DFT results

Task: estimate the rev-vdW-DF2 result for Hf3ZrS8 (P2/m).
Answer: relative energy E_rel (reference: R-3m ordering) -0.073 meV per atom

Task: estimate the AM05 result for SrScS2 (P4/mmm) (remark: doubtful: it includes the strain energy of another functional's geometry).
Answer: relative energy E_rel (reference: R-3m ordering) 157.8 meV per atom

Task: estimate the vdW-DF-C09 result for L10 AuPd (#123) (remark: doubtful: it includes the strain energy of another functional's geometry).
Answer: relative energy E_rel (reference: R-3m ordering) -16.06 meV per atom

Task: estimate the PET-OMAD-S (machine-learned potential) result for SnGeSe2 (P4/mmm).
Answer: relative energy E_rel (reference: R-3m ordering) 23.00 meV per atom

Task: estimate the WC result for BiY2Te (#123) (remark: doubtful: it includes the strain energy of another functional's geometry).
Answer: relative energy E_rel (reference: R-3m ordering) -5.116 meV per atom

Task: estimate the PBEsol result for SnAu2Sb (#227).
Answer: relative energy E_rel (reference: R-3m ordering) 0.740 meV per atom

Q: What does HSE06 give for BiSr2I (#74) (remark: doubtful: it includes the strain energy of another functional's geometry)?
A: The relative energy E_rel (reference: R-3m ordering) is 37.20 meV per atom.

Task: estimate the TPSS result for HfCaN2 (#74) (ordered P-1 structure) (remark: doubtful: it includes the strain energy of another functional's geometry).
Answer: relative energy E_rel (reference: R-3m ordering) 157.0 meV per atom

Q: What does PET-OMAD-S (machine-learned potential) give for CdSnPb2Te4 (#160) (R3m ordering, 20% unlike pairs)?
A: The relative energy E_rel (reference: R-3m ordering) is -1.338 meV per atom.

Task: estimate the HSE06 result for ZrCaN2 (#166) (P2/m ordering, 50% unlike pairs) (remark: doubtful: it includes the strain energy of another functional's geometry).
Answer: relative energy E_rel (reference: R-3m ordering) 0.005 meV per atom

Q: What does HSE06 give for Ga4PdCo2Ir (#12) (ordered C2/m structure) (remark: doubtful: it includes the strain energy of another functional's geometry)?
A: The relative energy E_rel (reference: R-3m ordering) is 0.847 meV per atom.

Q: What does PET-OMAD-S (machine-learned potential) give for CaGeTe2 (P4/mmm)?
A: The relative energy E_rel (reference: R-3m ordering) is -23.55 meV per atom.

Q: What does HSE06 give for BiCa2I (#123) (P2/m ordering, 67% unlike pairs) (remark: doubtful: it includes the strain energy of another functional's geometry)?
A: The relative energy E_rel (reference: R-3m ordering) is 61.50 meV per atom.

Q: What does HSE06 give for Al4AgCo2Ir (#5) (remark: doubtful: it includes the strain energy of another functional's geometry)?
A: The relative energy E_rel (reference: R-3m ordering) is -15.78 meV per atom.

Task: estimate the RPA@r2SCAN result for TlLaS2 (#10) (P2/m ordering, 67% unlike pairs).
Answer: relative energy E_rel (reference: R-3m ordering) 228.5 meV per atom

Task: estimate the MACE-MPA-0 (machine-learned potential) result for Y2SbTe (#123).
Answer: relative energy E_rel (reference: R-3m ordering) 12.66 meV per atom